Q: What does r2SCAN+rVV10 give for Tl2Se3Cl2 (C2)?
A: The ΔHf is -0.7 eV per atom.

Q: What does r2SCAN give for Li1 S2 Sb1 (Fdd2)?
A: The ΔHf is -0.8 eV per atom.

Task: estimate the r2SCAN result for P1 Rh1 Th1 (P-6m2).
Answer: ΔHf -1.4 eV per atom

Task: estimate the r2SCAN+rVV10 result for Cs2 Ga1 I6 Sc1 (R-3).
Answer: ΔHf -1.4 eV per atom